Simulation summary

When monoclinic Al2B2PAs3 (space group Cm, #8) is calculated with TASK, the hole eff. mass (directional harmonic avg.) is 0.305 m0. We ran MS0 on Pb2HgZn3Te6 (space group P3m1) and found that its hole eff. mass (directional harmonic avg.) is 0.213 m0. We ran DFT (r2SCAN) on tetragonal Na3AuI2 (space group I4/mmm, #139) and found that its hole eff. mass (directional harmonic avg.) is 1.310 m0. We ran mTASK on orthorhombic CsClF2 (space group Pnnm, #58) (remark: doubtful) and found that its hole eff. mass (directional harmonic avg.) is 5.490 m0. We ran DFT (LDA) on trigonal Ag2HfBr6 (space group P-31m, #162) (remark: doubtful) and found that its hole eff. mass (directional harmonic avg.) is 0.922 m0. We ran SOGGA on PbMg4Te3Se2 (space group C2/m) (remark: doubtful) and found that its hole eff. mass (directional harmonic avg.) is 0.386 m0. When rhombohedral Ca4N2HCl (space group R-3m, #166) is calculated with r²SCAN+D3(BJ)-ATM (remark: doubtful), the hole eff. mass (directional harmonic avg.) is 2.930 m0. When monoclinic FrCs2I3Br6 (space group C2/m, #12) is calculated with DFT-PBEsol (remark: doubtful), the hole eff. mass (directional harmonic avg.) is 1.278 m0. We ran TM on rhombohedral HgInPS (space group R3m, #160) (remark: doubtful: the gap is so narrow that the bands may be inverted) and found that its hole eff. mass (directional harmonic avg.) is 0.129 m0. We ran DFT (r2SCAN) on tetragonal Sc4GaN5 (space group I4/m, #87) and found that its hole eff. mass (directional harmonic avg.) is 0.407 m0. When monoclinic ScTaO4 (space group C2/m, #12) is calculated with DFT (r2SCAN), the hole eff. mass (directional harmonic avg.) is 6.934 m0. When tetragonal Ba2MgO2I2 (space group I4/mmm, #139) is calculated with DFT-PBEsol, the hole eff. mass (directional harmonic avg.) is 0.698 m0, the Hill shear modulus is 18.76 GPa, the Young's modulus (Voigt–Reuss–Hill average) is 44.79 GPa, the elastic constant C11 is 80.43 GPa and the elastic constant C12 is 42.68 GPa. We ran DFT (r2SCAN) on rhombohedral MnCoF6 (space group R-3, #148) (remark: not the ground state; doubtful) and found that its hole eff. mass (directional harmonic avg.) is 5.008 m0. When trigonal RbNaAg2Se2 (space group P-3m1, #164) is calculated with DFT (r2SCAN), the hole eff. mass (directional harmonic avg.) is 0.158 m0. We ran mBEEF on monoclinic K2InI5 (space group C2, #5) and found that its hole eff. mass (directional harmonic avg.) is 1.988 m0. When rhombohedral CsAlC2O6 (space group R-3, #148) is calculated with DFT-PBEsol (remark: doubtful), the hole eff. mass (directional harmonic avg.) is 3.890 m0. When trigonal BeCdHgS3 (space group P3m1, #156) is calculated with DFT-PBEsol, the hole eff. mass (directional harmonic avg.) is 0.324 m0, the Hill shear modulus is 19.82 GPa, the Young's modulus (Voigt–Reuss–Hill average) is 54.00 GPa, the elastic constant C11 is 82.25 GPa and the elastic constant C12 is 48.48 GPa. When ScMoN3 (space group Pmc21) is calculated with DFT-PBEsol, the hole eff. mass (directional harmonic avg.) is 0.967 m0, the Hill shear modulus is 65.72 GPa, the Young's modulus (Voigt–Reuss–Hill average) is 174.8 GPa, the VRH Poisson's ratio is 0.330 and the longitudinal acoustic velocity (polycrystalline average) is 7.044 km s⁻¹. We ran DFT (r2SCAN) on monoclinic Pd2P4SO11 (space group P2, #3) and found that its hole eff. mass (directional harmonic avg.) is 6.204 m0 and its maximum phonon frequency at Γ (simulation cell) is 1194 1/cm. We ran DFT (r2SCAN) on RbZnP (space group P63/mmc) and found that its hole eff. mass (directional harmonic avg.) is 0.217 m0. When RbCsS (space group F-43m) is calculated with DFT (LDA), the hole eff. mass (directional harmonic avg.) is 1.808 m0. We ran DFT (r2SCAN) on tetragonal Li2MgZnAs2 (space group P-4m2, #115) and found that its hole eff. mass (directional harmonic avg.) is 0.242 m0. We ran r²SCAN-L on tetragonal BeMgCd2Se4 (space group P-42m, #111) and found that its hole eff. mass (directional harmonic avg.) is 0.415 m0. We ran hybrid DFT (HSE06) on tetragonal In4NPSbAs (space group I-4, #82) (remark: doubtful: the gap is so narrow that the bands may be inverted) and found that its hole eff. mass (directional harmonic avg.) is 0.063 m0. When ScAl5N6 (space group P31m) is calculated with MVS (remark: doubtful), the hole eff. mass (directional harmonic avg.) is 1.177 m0. We ran DFT (r2SCAN) on orthorhombic KTlSe3 (space group Cmc21, #36) and found that its hole eff. mass (directional harmonic avg.) is 0.929 m0. When Al3As2Sb (space group Cmc21) is calculated with DFT-PBEsol, the hole eff. mass (directional harmonic avg.) is 0.263 m0, the Hill shear modulus is 33.86 GPa, the Young's modulus (Voigt–Reuss–Hill average) is 86.51 GPa, the VRH Poisson's ratio is 0.278 and the empirical-model Hv is 5.113 GPa. We ran SCAN+rVV10 on trigonal InGaAlP3 (space group P3m1, #156) and found that its hole eff. mass (directional harmonic avg.) is 0.266 m0. We ran DFT (LDA) on tetragonal BeMgSn2P4 (space group I-42m, #121) and found that its hole eff. mass (directional harmonic avg.) is 0.198 m0. We ran PBEsol+D3 on orthorhombic Ga2SSe2 (space group Imm2, #44) and found that its hole eff. mass (directional harmonic avg.) is 1.086 m0. When triclinic Cu3AgSi2Se6 (space group P1, #1) is calculated with DFT (r2SCAN), the hole eff. mass (directional harmonic avg.) is 0.740 m0, the maximum phonon frequency at Γ (simulation cell) is 442.8 1/cm and the enthalpy of mixing ΔH_mix from the Cmc21 end members Cu2SiSe3 and Ag2SiSe3 is 6.651 meV atom⁻¹. We ran DFT (r2SCAN) on tetragonal HfSnGe2O8 (space group I-4, #82) (remark: doubtful) and found that its hole eff. mass (directional harmonic avg.) is 1.320 m0.